Computed values

DFT-r2SCAN run on Cd5Hg2S6Se [Imm2, no. 44], uniaxial [100] strain of +2% finished: lowest Γ-point phonon frequency excluding acoustic modes (imaginary reported as negative) = 18.80 cm-1
PET-OMat-S (machine-learned potential) run on IrPSe [P213, no. 198] finished: lowest Γ-point phonon frequency excluding acoustic modes (imaginary reported as negative) = 125.3 cm-1
MACE-MPA-0 (machine-learned potential) run on Heusler Co2MnGa [Fm-3m, no. 225], uniaxial [110] strain of +0.8% finished: lowest Γ-point phonon frequency excluding acoustic modes (imaginary reported as negative) = 202.5 cm-1
GFN1-xTB (tight binding) run on Nb8Ag [I4/mmm, no. 139] finished: lowest Γ-point phonon frequency excluding acoustic modes (imaginary reported as negative) = 58.14 cm-1